Computed values

zinc blende AlN with Li on 2.08% of the cation sites and Hf on 4.17% of the cation sites, stress-free, one quasi-random Al45Hf2LiN48 cell by r2SCAN+rVV10 (remark: not checked against measurements) → ΔE vs. wurtzite (B4) 62.1 meV per formula unit
selenium-substituted Zn₀.₆₇Mg₀.₃₃O in the layered hexagonal structure held planar, with 4.17% of anion sites occupied by Se, relaxed lattice parameters and positions (zero stress), one Zn₃₂Mg₁₆O₄₆Se₂ SQS, no configurational averaging by r2SCAN+rVV10 (remark: not checked against measurements) → ΔE vs. wurtzite (B4) 77.7 meV per formula unit